{"compound": "fcc indium", "system": "V_In⁰ center, 27-atom cell, from the pure elements", "method": "PBE", "formation enthalpy [eV]": 0.41, "observed": "In (I4/mmm): vacancy formation energy 0.48 eV (positron angular correlation)"}